SnMg2S4 (I-42m), +3.6% isotropic strain within the (100) plane by B1WC -> calculated band gap 3.47 eV; vs measured: unstrained SnMg2S4 (orthorhombic, Pnma): band gap 2.05 eV (approximate)
CrPt4Pd3 (I4/mmm) by DFT-LDA -> calculated band gap 0.00 eV
TiLu2CaP4 (P2/m) by HSE06 hybrid DFT -> calculated band gap 0.00 eV
Co7CuNi2 (P3m1) by r2SCAN meta-GGA -> calculated band gap 0.00 eV
C8H9NOS (P-1) by HISS -> calculated band gap 5.02 eV
C20H10Cl8O4 (P-1) by DD-PBE0 -> calculated band gap 4.32 eV
GdLiS2 (R-3m) by revPBE0 -> calculated band gap 3.15 eV
CsCoCl3 (P63/mmc), +2.25% biaxial strain in the (0001) plane by DFT-LDA -> calculated band gap 0.00 eV